Simulation summary

Compound	Space group	Case	Functional	Remark	Result
beta-trisilicon tetranitride	-	Si on the N site (SiN), charge +2, spin 1/2, on the N site with 3 Si at a mean 1.73 Å, about C1 symmetry, nucleus: Si with 1 N at 1.88 Å and 3 Si at 2.21 to 2.33 Å, part of the defect and with the most spin	PBEsol on HSE06 geometries	-	net spin on the atom (in its Voronoi cell) 0.302 electrons
zinc-blende gallium monophosphide	#216	interstitial H (H_i), charge 0, spin 1/2, about C3v symmetry, nucleus: Ga with 4 P at 2.36 Å, 3.87 Å from the atom with the most spin, mean of 3 alike	DD-PBE0 on HSE06 geometries	this charge is never the stable one	net spin on the atom (in its Voronoi cell) 0.015 electrons
4H-SiC	P63mc	Mn on Si's site, 4H polytype, charge +1, spin 1, on the hexagonal site of Si, about C3v symmetry, nucleus: Si with 4 C at 1.88 to 1.90 Å, 3.1 Å from the atom with the most spin, mean of 9 alike	hybrid DFT (HSE06)	may be spin-contaminated	net spin on the atom (in its Voronoi cell) 0.009 electrons; net s spin on the atom (in its PAW sphere) 0.003 electrons; net p spin on the atom (in its PAW sphere) 0.006 electrons; net d spin on the atom (in its PAW sphere) -0.002 electrons
monoclinic HfO2	P21/c	Si on Hf's site next to interstitial O, charge -1, spin 1/2, about C1 symmetry, nucleus: Hf with 7 O at 2.04 to 2.27 Å, 2.14 Å from the atom with the most spin	DD-PBE0 on HSE06 geometries	this charge is never the stable one	net spin on the atom (in its Voronoi cell) -0.007 electrons
α-quartz silicon(IV) oxide	-	Ga–N complex (GaSi–NO), charge 0, spin 1, about C1 symmetry, nucleus: Si with 3 O at 1.59 Å and 1 N at 1.77 Å, 1.77 Å from the atom with the most spin	r2SCAN on HSE06 geometries	-	net spin on the atom (in its Voronoi cell) 0.002 electrons
elemental silicon-I	-	Tc at a substitutional site (TcSi), charge 0, spin 1/2, about D2d symmetry, nucleus: Si with 4 Si at 2.35 to 2.36 Å, 3.86 Å from the atom with the most spin, mean of 4 alike	hybrid DFT (HSE06)	-	net spin on the atom (in its Voronoi cell) 0.018 electrons; net s spin on the atom (in its PAW sphere) 0.003 electrons; net p spin on the atom (in its PAW sphere) 0.008 electrons
sinoite (disilicon dinitride oxide)	-	Al atom occupying a Si lattice site (AlSi), charge 0, spin 1/2, about C1 symmetry, nucleus: Si with 1 O at 1.61 Å and 3 N at 1.71 to 1.76 Å, 1.76 Å from the atom with the most spin, mean of 2 alike	PBEsol on HSE06 geometries	-	net spin on the atom (in its Voronoi cell) -0.001 electrons
indium gallium zinc oxide (InGaZnO4)	#10	Al–F complex (Al_Ga–F_i), Ga and Zn ordered in rows, charge 0, spin 1/2, about C1 symmetry, nucleus: F with 1 Al at 1.78 Å and 2 Zn at 1.97 to 2.13 Å, part of the defect, 2.18 Å from the atom with the most spin	r2SCAN on HSE06 geometries	-	net spin on the atom (in its Voronoi cell) 0.046 electrons
zinc-blende indium monophosphide	-	P self-interstitial (P_i), charge +2, spin 1/2, about C3v symmetry, nucleus: P with 4 In at 2.50 to 2.57 Å, 4.93 Å from the atom with the most spin, mean of 3 alike	PBEsol on HSE06 geometries	this charge is never the stable one	net spin on the atom (in its Voronoi cell) 0.011 electrons
monoclinic ZrO2	P21/c	C on O's site next to interstitial H, charge 0, spin 1/2, on the O site with 3 Zr at a mean 2.09 Å, about C1 symmetry, nucleus: Zr with 6 O at 2.10 to 2.24 Å, 1 C at 2.21 Å and 1 H at 2.25 Å, 2.21 Å from the atom with the most spin	DD-PBE0 on HSE06 geometries	this charge is never the stable one	net spin on the atom (in its Voronoi cell) 0.015 electrons
A-type lanthanum(III) oxide	-	lanthanum–oxygen divacancy (VLa–VO), charge -2, spin 1/2, on the O site with 4 La at a mean 2.39 Å, about Cs symmetry, nucleus: La with 6 O at 2.35 to 2.66 Å, 4.02 Å from the atom with the most spin, mean of 2 alike	hybrid DFT (HSE06)	-	net spin on the atom (in its Voronoi cell) 0.216 electrons; net s spin on the atom (in its PAW sphere) 0.005 electrons; net p spin on the atom (in its PAW sphere) 0.012 electrons; net d spin on the atom (in its PAW sphere) 0.042 electrons; net f spin on the atom (in its PAW sphere) 0.008 electrons
hafnium(IV) silicate (HfSiO4)	#141	Al atom occupying a Si lattice site (AlSi), charge 0, spin 1/2, about Cs symmetry, nucleus: Si with 4 O at 1.62 to 1.63 Å, 3.29 Å from the atom with the most spin	DD-PBE0 on HSE06 geometries	a lower, rearranged state exists	net spin on the atom (in its Voronoi cell) -0.001 electrons
zinc-blende SiGe	F-43m	vacancy of Ge, an ordered alloy, charge -2, spin 1, about D2d symmetry, nucleus: Ge with 4 Si at 2.40 to 2.42 Å, 6.37 Å from the atom with the most spin, mean of 4 alike	hybrid DFT (HSE06)	a lower, rearranged state exists; the state is in doubt	net spin on the atom (in its Voronoi cell) 0.015 electrons; net s spin on the atom (in its PAW sphere) 0.001 electrons; net p spin on the atom (in its PAW sphere) 0.008 electrons; net d spin on the atom (in its PAW sphere) 0.001 electrons